Computed values

crystal & space group & case & functional & theoretical band gap Eg [eV] & measured \\
\hline
C10H2F4O2S & P-1, triclinic & pressurized to 4 GPa & DD-RSH-CAM & 5.74 & - \\
ordered W1.5Mo1.5Pt & P-4m2, tetragonal & (001)-plane biaxial strain: -1.2% & LAK & 0.00 & - \\
Sc5P4S & I4/mmm, tetragonal & - & HISS & 0.00 & - \\
Mn2Rh3As & P-3m1, trigonal & at the lattice parameters of Mn2Rh3Sb & PBEsol+SOC & 0.00 & - \\
CoSc2O & R-3m, rhombohedral & - & GGA-PBEsol & 0.00 & - \\
ordered Mg0.6Hg0.2Zn0.2S & R3m, rhombohedral & - & GW (G0W0@r2SCAN) & 2.45 & - \\
CaSnO3 & P4/mbm, tetragonal & - & HSE & 3.83 & CaSnO3 (perovskite, Pnma): optical gap = 4.44 eV \\
baddeleyite-type TiO2 & P2_1/c, monoclinic & +3% uniaxial strain parallel to [010] & PBE0 & 4.53 & unstrained TiO2 (anatase, I41/amd): band gap = 3.2 eV \\
TiVCr & Imma, orthorhombic & at the lattice parameters of TiTaCr & OFR2 & 0.00 & - \\
Rh4NiCu5 & P3m1, trigonal & at the lattice parameters of Co4NiCu5 & r²SCAN & 0.00 & - \\
TaCo2Pd & Pmmn, orthorhombic & - & GGA-PBEsol & 0.00 & - \\
Ba4Pd & Fdd2, orthorhombic & at the lattice parameters of Ba4Ni & DFT-LDA & 0.00 & - \\